DFT results

SiGeO4 (I-4, tetragonal) was studied in rigid-ion Morse (force field) (remark: doubtful), where its bulk modulus B0 equals 123 GPa.
GaAl2Zn3Au3Hf3 (P-1, triclinic) was studied in PET-OMat-S (machine-learned potential), where its bulk modulus B0 equals 110 GPa.
Within PET-OMat-S (machine-learned potential), CrZr6Sb2 (P-62m, hexagonal) is found to have a bulk modulus B0 of 103 GPa.
Within PBEsol, Cd2Pd5Mg (I4/mmm, tetragonal) is found to have a bulk modulus B0 of 144 GPa.
Within r2SCAN, Cu9NTe3 (Pm-3m, cubic) is found to have a bulk modulus B0 of 89 GPa.
Within EAM (force field), Pt4Cu3Co (P4/mmm, tetragonal) is found to have a bulk modulus B0 of 203 GPa.
Within PBEsol, Al2Ni4NbSc (P-6m2, hexagonal) is found to have a bulk modulus B0 of 157 GPa.
Cd6ZnBa (P4/mmm, tetragonal) was studied in PBEsol, where its bulk modulus B0 equals 47 GPa.
Ti2WRu4Co (C2/m) was studied in PET-OMat-S (machine-learned potential), where its bulk modulus B0 equals 226 GPa.
Co4FeW3 (I4/mmm, tetragonal) (on the lattice of Cr3FeCo4) was studied in PBEsol, where its bulk modulus B0 equals 541 GPa.
Within MACE-MPA-0 (machine-learned potential), In6C3N2 (R-3m) is found to have a bulk modulus B0 of 91 GPa.
Sn6CuAu3Ni2 (P-31c, trigonal) was studied in MACE-MPA-0 (machine-learned potential), where its bulk modulus B0 equals 82 GPa.
Within PET-OMAD-S (machine-learned potential), HfAu2BaSe4 (I222, orthorhombic) (on the lattice of BaAg2HfSe4) is found to have a bulk modulus B0 of 37 GPa.
HgAl8 (I4/mmm) was studied in PET-MAD-S 1.6 (machine-learned potential), where its bulk modulus B0 equals 81 GPa.
AlCdZr2 (P4/mmm, tetragonal) (on the lattice of Zr2ZnAl) was studied in SevenNet-l3i5 (machine-learned potential) (remark: doubtful: it relaxed to a cell whose proportions differ from the given one's by over 8%), where its bulk modulus B0 equals 153 GPa.
Within SevenNet-0 (machine-learned potential), Cu2AuGeTe4 (P1, triclinic) is found to have a bulk modulus B0 of 51 GPa.